{"compound": "orthorhombic Ag6Al6MoTi2W", "space_group": "Fmmm, No. 69", "method": "r²SCAN", "remark": "doubtful: it includes the strain energy of another functional's geometry", "mixing energy relative to TiMoAg3Al3 and TiWAg3Al3 in the Pmmm structure [meV per atom]": -0.304}